antifluorite Na2O, (111) face by r2SCAN => ionization energy 3.16 eV